DFT results

pristine a-HfO2 after substitution of S for 5.0 O/nm², periodic surface cell, 1.20 nm² in area; r2SCAN+rVV10 (remark: a rebuilt layer, which a real surface needn't reach; from a provisional projection; one patch of a glass that a learned potential made); initial-state average ICOHP of the back bonds to O left unbroken, for surface Hf that gains 1 added S neighbours: -4.58 eV; ⟨ICOHP⟩ of intact Hf–O backbonds, after modification, surface Hf with 1 added S: -4.60 eV
initially bare amorphous InGaZnO4, after adsorbing 0.9 HBr per nm², 1.16 nm² cell; r2SCAN+rVV10 (remark: from a provisional projection; one patch of a glass that a learned potential made); initial-state average ICOHP of the back bonds to O left unbroken, for surface Zn that gains 1 added Br neighbours: -2.17 eV; ⟨ICOHP⟩ of intact Zn–O backbonds, after modification, surface Zn with 1 added Br: -1.75 eV